vdW-DF-cx run on niobium diselenide (NbSe2) (P-6m2, No. 187) finished: E_f = -0.88 eV per atom
r²SCAN run on TiAl3-type TaNi3 finished: E_f = -0.34 eV per atom